| crystal | system | theory | remark | co-adsorption energy of both molecules before reaction (negative if bound) [eV] | reaction energy (from the separated reactants to the separated products) [eV] | reaction energy (from the separated reactants to the adsorbed products, before desorption) [eV] | desorption energy of both gaseous products [eV] |
|---|---|---|---|---|---|---|---|
| α-cristobalite SiO2(101) with 4.9 single silanols per nm² | etch step (*NH)SiF(CH3)2 + HF(g) + H2O(g) → *NH2 + H2O(g) + SiF2(CH3)2(g) (HF breaking the last Si-N back bond, with H2O as the proton's relay), 1.63 nm² cell | rev-vdW-DF2//r2SCAN+rVV10 | not checked against measurements | -1.35 | -0.57 | -1.40 | 0.82 |